DFT results

Task: estimate the r2SCAN result for Si on Ge's site next to interstitial H in rutile GeO2 (P42/mnm) (charge +1, Cs symmetry, local vibrational mode: the 4th highest of 4, mostly of atoms other than the defect's H and Si) (remark: may lie within the host's longitudinal optical band).
Answer: share of the mode's kinetic energy (on an O 1.72 Å from the defect's Si) 0.55, share of the mode's kinetic energy (on a nearby O) 0.15 and share of the mode's kinetic energy (on the defect's Si) 0.06

Task: estimate the r2SCAN result for a Ga monovacancy complexed with a S dopant on a N site in wurtzite gallium nitride (charge -2, Cs symmetry, local vibrational mode: the 2nd highest of 4, in a phonon gap).
Answer: share of the mode's kinetic energy (on the defect's S) 0.53, share of the mode's kinetic energy (on a nearby N) 0.11, share of the mode's kinetic energy (on a Ga 2.24 Å from the defect's S) 0.08, share of the mode's kinetic energy (on a Ga 2.26 Å from the defect's S) 0.05 and angle of the motion from the c axis (for the defect's S) 36 degrees

Q: What does r2SCAN give for B on Be's site next to interstitial H in wurtzite BeO (P63mc) (charge 0, Cs symmetry, local vibrational mode: the 3rd highest of 3, a bend or wag of H across its bond to B)?
A: The share of the mode's kinetic energy (on the defect's H) is 0.95, the share of the mode's kinetic energy (on an O 1.51 Å from the defect's B) is 0.03 and the angle of the motion from the c axis (for the defect's H) is 20 degrees.

Task: estimate the r2SCAN result for Si on As's site next to a vacancy of As in zinc-blende GaAs (F-43m) (charge 0, C1 symmetry, local vibrational mode: the highest of 3).
Answer: share of the mode's kinetic energy (on the defect's Si) 0.79, share of the mode's kinetic energy (on a Ga 2.35 Å from the defect's Si) 0.12, share of the mode's kinetic energy (on a Ga 2.37 Å from the defect's Si, the higher in share of 2 such) 0.04, share of the mode's kinetic energy (on a Ga 2.37 Å from the defect's Si, the lower in share of 2 such) 0.03 and angle of the motion from a ⟨100⟩ direction (for the defect's Si) 15 degrees

Task: estimate the r2SCAN result for an Y dopant on a Hf site complexed with a N dopant on an O site in polar orthorhombic hafnia (Pca2_1, No. 29) (charge +1, at a 3-fold site of O, C1 symmetry, local vibrational mode: the only one, mainly a stretch of O-N).
Answer: share of the mode's kinetic energy (on the defect's N) 0.56 and share of the mode's kinetic energy (on an O 1.38 Å from the defect's N) 0.43

Q: What does r2SCAN give for a P monovacancy complexed with a Be dopant on an In site in zinc-blende indium phosphide (F-43m, No. 216) (charge 0, Cs symmetry, local vibrational mode: the 3rd highest of 9) (remark: less sure, as it changed much with one k-point; may lie within the host's longitudinal optical band)?
A: The share of the mode's kinetic energy (on a P 2.17 Å from the defect's Be, the highest in share of 3 such) is 0.13, the share of the mode's kinetic energy (on a P 2.17 Å from the defect's Be, the 2nd highest in share of 3 such) is 0.12, the share of the mode's kinetic energy (on a P 2.17 Å from the defect's Be, the 3rd highest in share of 3 such) is 0.12, the share of the mode's kinetic energy (on the defect's Be) is 0.11, the share of the mode's kinetic energy (on a nearby P, the highest in share of 3 such) is 0.09 and the share of the mode's kinetic energy (on a nearby P, the 2nd highest in share of 3 such) is 0.07.

Task: estimate the r2SCAN result for a Si dopant on an Al site complexed with a C dopant on an O site in α-aluminum oxide (charge +2, C1 symmetry, local vibrational mode: the only one, shared by the defect's C and Si).
Answer: share of the mode's kinetic energy (on the defect's C) 0.68, share of the mode's kinetic energy (on the defect's Si) 0.17 and angle of the motion from the c axis (for the defect's C) 49 degrees

Task: estimate the r2SCAN result for Ca on Al's site next to interstitial H in wurtzite AlN (P63mc) (charge 0, Cs symmetry, local vibrational mode: the 3rd highest of 3, a bend or wag of H across its bond to N).
Answer: share of the mode's kinetic energy (on the defect's H) 0.85, share of the mode's kinetic energy (on an N 1.02 Å from the defect's H) 0.04 and angle of the motion from the c axis (for the defect's H) 89 degrees

Q: What does r2SCAN give for H in an interstitial position complexed with a Hf dopant on a La site in hexagonal lanthana (P-3m1, No. 164) (charge 0, at a 4-fold site of O, Cs symmetry, local vibrational mode: the 5th highest of 5, mostly of atoms other than the defect's H) (remark: may lie within the host's longitudinal optical band)?
A: The share of the mode's kinetic energy (on a nearby O) is 0.10, the share of the mode's kinetic energy (on an O 2.56 Å from the defect's H, the higher in share of 2 such) is 0.10, the share of the mode's kinetic energy (on an O 2.56 Å from the defect's H, the lower in share of 2 such) is 0.10, the share of the mode's kinetic energy (on an O 2.65 Å from the defect's H) is 0.10, the share of the mode's kinetic energy (on an O 2.54 Å from the defect's H, the higher in share of 2 such) is 0.07 and the share of the mode's kinetic energy (on an O 2.54 Å from the defect's H, the lower in share of 2 such) is 0.07.

Task: estimate the r2SCAN result for a Zn monovacancy complexed with a N dopant on an O site in B4 zinc oxide (charge +1, C1 symmetry, local vibrational mode: the highest of 3, mainly a stretch of O-N) (remark: the defect's name may not fit its relaxed structure).
Answer: share of the mode's kinetic energy (on the defect's N) 0.52, share of the mode's kinetic energy (on an O 1.24 Å from the defect's N) 0.48 and angle of the motion from the c axis (for the defect's N) 75 degrees

Q: What does r2SCAN give for N on P's site next to O on P's site in zinc-blende GaP (F-43m) (charge -1, C1 symmetry, local vibrational mode: the 3rd highest of 5) (remark: the cell may be too small)?
A: The share of the mode's kinetic energy (on the defect's N) is 0.91, the share of the mode's kinetic energy (on a Ga 2.05 Å from the defect's N) is 0.02 and the angle of the motion from a ⟨110⟩ direction (for the defect's N) is 11 degrees.

Q: What does r2SCAN give for C on S's site next to Mo on W's site in 2H-WS2 (P63/mmc) (2H polytype, at the measured lattice, charge 0, Cs symmetry, local vibrational mode: the 4th highest of 5, mostly of atoms other than the defect's C, in a phonon gap)?
A: The share of the mode's kinetic energy (on a Mo 2.02 Å from the defect's C) is 0.41, the share of the mode's kinetic energy (on a W 2.01 Å from the defect's C) is 0.10, the share of the mode's kinetic energy (on a nearby W) is 0.09, the share of the mode's kinetic energy (on a nearby S) is 0.07 and the share of the mode's kinetic energy (on a W 2.02 Å from the defect's C) is 0.04.